Task: estimate the detailed balance with unit sticking on optB88-vdW//rev-vdW-DF2 result for the cyclic adsorbate cyclo[C(CH2CH3)CH2CH2CHCHCH] on a Ru(10-11) slab (remark: the same calculation in rev-vdW-DF2 missed its lab check on binding energies).
Answer: log10 of the desorption rate constant in s⁻¹ (200 °C) -10.2, log10 of the desorption rate constant in s⁻¹ (300 °C) -5.2 and log10 of the desorption rate constant in s⁻¹ (400 °C) -1.7

Task: estimate the LAK on r²SCAN geometries result for an O atom (bonded to 1 In, 2 Ga and 1 Zn; to 1 In, 1 Ga and 1 Zn without the defect; 2.94 Å from the defect) at interstitial H (charge -1; as a hydroxyl; nearest metals Zn at 2.6 Å, In at 2.7 Å, In at 2.7 Å, In at 2.7 Å and In at 2.9 Å) in a-InGaZnO4 (cooling rate 270 K/ps) (remark: such values missed their lab check; a learned potential made the glass; it may ionize in a larger cell; metals trap two of the electrons, and in HSE06 such forms are almost never as stable as charge +1).
Answer: quadrupole coupling C_Q of ¹⁷O -2.33 MHz

Q: What does ωB97X-D3(BJ) give for the SnHCl···AlH2Cl product complex formed by gas-phase ligand exchange between SnCl2 and AlH3 (singlet state)?
A: The Cl-Al Mayer bond order (additional bond between the two reactants) is 0.75 and the total Hirshfeld charge on the first reactant's atoms is 0.00 e.

Q: What does ωB97M(2)//PBE0-D3(BJ) give for gaseous Mo(acac)3 (acac: acetylacetonate)?
A: The energy of the broken-symmetry doublet relative to the quartet is 60.4 kJ/mol.

Task: estimate the r²SCAN+rVV10 result for the reaction O-H* + Hf(NMe2)4 → O-Hf(NMe2)3* + HNMe2 (Hf(NMe2)4 = tetrakis(dimethylamido)hafnium) at a full inhibitor layer of (dimethylamino)trimethylsilane (bound by SiMe3(NMe2) + H* → SiC3H9* + C2H7N; 2.7 per nm²), less one molecule per cell, on amorphous WO3 with 4.1 × 10¹⁴ OH/cm² (model of W native oxide) (lateral cell area: 1.46 nm²) (remark: not checked against measurements; may be too low, as electrons probably enter the slab's coarsely sampled conduction band; one patch of a glass that a learned potential made; the top may be a constrained point on the way into the layer).
Answer: transition-state energy (relative to the separated reactants) 0.37 eV and shift of the transition-state energy by the inhibitor (inhibited less uninhibited surface, each at its best site) 1.77 eV

Task: estimate the r²SCAN+rVV10 result for a free-standing ZrO2 slab (parent phase: tetragonal P42/nmc, orientation: (112), cation layers: 8) (indexed in a 3.6 × 3.6 × 5.2 Å basis, double-sided H2O adsorption, 3 per side per 37 Å² cell) (remark: not checked against measurements; it may have no barrier to the lower form; only metastable).
Answer: change from the bulk in the spacing between cation layers 1 and 2 (counted from the surface, mean of both faces) -6.3 %, change from the bulk in the spacing between cation layers 2 and 3 (counted from the surface, mean of both faces) 5.5 %, change from the bulk in the spacing between cation layers 3 and 4 (counted from the surface, mean of both faces) -1.6 % and change from the bulk in the spacing between cation layers 4 and 5 (counted from the surface, mean of both faces) 2.0 %

Q: What does PBEsol on r²SCAN geometries give for Na_Zn at the (111) CTB in cubic zinc telluride [F-43m] (rotation-type twin, total supercell charge -1) (remark: not checked against measurements)?
A: The segregation energy (on the site nearest the fault plane, negative if bound, from the side of the polar fault on which the guest's energy is lower) is -0.021 eV and the segregation energy (on the lowest site near the fault, negative if bound, from the side of the polar fault on which the guest's energy is lower) is -0.025 eV.

Task: estimate the HSE06 ΔSCF on r²SCAN+rVV10 geometries result for a C atom (bonded to H and 2 C; the highest in binding energy of 3 such; one of 2 alike) of gaseous toluene (gas phase, single molecule).
Answer: core-level C 1s binding energy (from the vacuum level, calibrated to one measured line) 290.20 eV and core-level C 1s binding-energy shift (relative to C bonded to 4 H in gaseous CH4) -0.64 eV

Task: estimate the PBEsol result for the band of the Zn-F stretch of F bonded to two Zn (mixed with the antisymmetric Zn-F stretch of F bonded to two Zn; antisymmetric Zn-F stretch of F bonded to three Zn; one mode per cell) on fluorinated wurtzite ZnO(10-10), with 11.9 F per nm² (lateral cell size 1.3 nm²).
Answer: mean length of the stretching bonds 1.945 Å

Task: estimate the ωB97X-D3(BJ) result for gaseous BClBr2⁺ (doublet, cation of: dibromochloroborane).
Answer: harmonic wavenumber (mode 1 of 6 in ascending order) 168 cm-1, harmonic wavenumber (mode 2 of 6 in ascending order) 176 cm-1, harmonic wavenumber (mode 3 of 6 in ascending order) 353 cm-1, harmonic wavenumber (mode 4 of 6 in ascending order) 373 cm-1, harmonic wavenumber (mode 5 of 6 in ascending order) 622 cm-1 and harmonic wavenumber (mode 6 of 6 in ascending order) 1127 cm-1

Task: estimate the PBE0-D3(BJ)//ωB97X-D3(BJ) result for gaseous Ta(OH) (name: hydroxotantalum) (remark: not checked against measurements; a ground state's spin is unsure).
Answer: adiabatic ionization energy 6.66 eV

Q: What does transition-state theory on r²SCAN+rVV10 give for the reaction imidazole → N2C3H3* + H* (by N-H scission) on clean (110) facet of Mo (1.12 nm² slab cell, gas phase at 10 Pa) (remark: this method missed its lab check on sticking probabilities; with estimated vibrations)?
A: The log10 of the prefactor of the reaction from the adsorbed state in s⁻¹ (250 °C) is 14.2 and the log10 of the rate constant of the reaction from the adsorbed state in s⁻¹ (250 °C) is 5.6.